Calculated properties

Within SevenNet-0+D3(BJ) (machine-learned potential), ScAu₃O₆ [P-1, no. 2] is found to have an arithmetic mean of the Voigt and Reuss shear moduli of 32.73 GPa, a Young's modulus (Voigt–Reuss–Hill average) of 87.15 GPa and a ν (Hill average) of 0.331.
Within PET-MAD-S 1.6 (machine-learned potential), YSc₂N₃ [Cmcm, no. 63] is found to have an arithmetic mean of the Voigt and Reuss shear moduli of 61.81 GPa, a Young's modulus (Voigt–Reuss–Hill average) of 161.7 GPa, a ν (Hill average) of 0.308, a polycrystalline P-wave velocity of 7.304 km/s, an aggregate shear-wave velocity VS of 3.846 km/s and a Debye temperature ΘD from the average sound velocity of 523.5 K.
Within DFT-PBEsol, Cd3Zn2Te4Se [Cm] is found to have an arithmetic mean of the Voigt and Reuss shear moduli of 17.49 GPa, a Young's modulus (Voigt–Reuss–Hill average) of 46.57 GPa, a largest normal-mode wavenumber at the simulation cell's Brillouin-zone center of 199.5 cm-1, a formation energy referenced to the Cm phases of Cd₃Zn₂Se₅ and Cd₃Zn₂Te₅ of 11.81 meV per atom, a ν (Hill average) of 0.332 and a polycrystalline P-wave velocity of 3.457 km/s.
Mg₂AgInSe₄ [I-42m, no. 121] was studied in PET-MAD-S 1.6 (machine-learned potential), where its arithmetic mean of the Voigt and Reuss shear moduli equals 15.10 GPa, its Young's modulus (Voigt–Reuss–Hill average) equals 40.94 GPa, its c11 equals 58.73 GPa, its c12 equals 41.90 GPa, its c13 equals 41.45 GPa and its c33 equals 57.72 GPa.
BaCu2Si [C2/m] was studied in SevenNet-l3i5 (machine-learned potential), where its arithmetic mean of the Voigt and Reuss shear moduli equals 22.84 GPa, its Young's modulus (Voigt–Reuss–Hill average) equals 60.70 GPa, its c11 equals 131.5 GPa, its c12 equals 48.43 GPa, its c13 equals 30.47 GPa and its c33 equals 75.97 GPa.
Ni2CuAuTe8 [C2/m] was studied in MACE-MPA-0 (machine-learned potential), where its arithmetic mean of the Voigt and Reuss shear moduli equals 20.09 GPa, its Young's modulus (Voigt–Reuss–Hill average) equals 46.28 GPa, its largest normal-mode wavenumber at the simulation cell's Brillouin-zone center equals 183.0 cm-1, its formation energy referenced to the P2/m phases of NiAuTe₄ and NiCuTe₄ equals 3.023 meV per atom, its ν (Hill average) equals 0.152 and its polycrystalline P-wave velocity equals 2.517 km/s.
Within MACE-MPA-0 (machine-learned potential), ZrRuFeSn [F-43m, no. 216] is found to have an arithmetic mean of the Voigt and Reuss shear moduli of 86.17 GPa, a Young's modulus (Voigt–Reuss–Hill average) of 222.8 GPa, a c11 of 260.0 GPa, a c12 of 138.8 GPa, a c44 of 109.1 GPa and a ν (Hill average) of 0.293.
Ta₈Ga₂AlGeC₄ [Imm2, no. 44] was studied in PET-OMAD-S (machine-learned potential), where its arithmetic mean of the Voigt and Reuss shear moduli equals 100.2 GPa, its Young's modulus (Voigt–Reuss–Hill average) equals 255.0 GPa, its largest normal-mode wavenumber at the simulation cell's Brillouin-zone center equals 689.6 cm-1, its formation energy referenced to the P-6m2 phases of Ta₄GaAlC₂ and Ta₄GaGeC₂ equals 8.879 meV per atom, its ν (Hill average) equals 0.273 and its polycrystalline P-wave velocity equals 4.997 km/s.
Within PET-OMat-S (machine-learned potential), SrZnSb2 [I4/mmm] is found to have an arithmetic mean of the Voigt and Reuss shear moduli of 18.95 GPa, a Young's modulus (Voigt–Reuss–Hill average) of 48.39 GPa, a c11 of 71.42 GPa, a c12 of 33.59 GPa, a c13 of 18.19 GPa and a c33 of 51.56 GPa.
Y₂SiS [I4₁/amd, no. 141] was studied in PET-OMAD-S (machine-learned potential), where its arithmetic mean of the Voigt and Reuss shear moduli equals 49.82 GPa, its Young's modulus (Voigt–Reuss–Hill average) equals 122.8 GPa, its c11 equals 194.4 GPa, its c12 equals 18.66 GPa, its c13 equals 18.22 GPa and its c33 equals 190.6 GPa.
Co₄NiCu₂ [R-3m, no. 166] was studied in EAM (force field), where its arithmetic mean of the Voigt and Reuss shear moduli equals 64.85 GPa, its Young's modulus (Voigt–Reuss–Hill average) equals 170.8 GPa, its c11 equals 270.1 GPa, its c12 equals 112.0 GPa, its c13 equals 87.22 GPa and its c33 equals 284.7 GPa.
PdAgS₄ [P2/c, no. 13] was studied in MACE-MPA-0 (machine-learned potential) (remark: doubtful: it relaxed to a cell whose proportions differ from the given one's by over 8%), where its arithmetic mean of the Voigt and Reuss shear moduli equals 12.95 GPa, its Young's modulus (Voigt–Reuss–Hill average) equals 34.73 GPa, its ν (Hill average) equals 0.341, its polycrystalline P-wave velocity equals 3.449 km/s, its aggregate shear-wave velocity VS equals 1.694 km/s and its Debye temperature ΘD from the average sound velocity equals 205.2 K.